FePd8CuNi intermetallic [Cm] was studied in HSE12s (remark: doubtful: it includes the strain energy of another functional's geometry), where its mixing energy relative to FePd8Cu2 and FePd8Ni2 in the C2/m structure equals -6.100 meV per atom.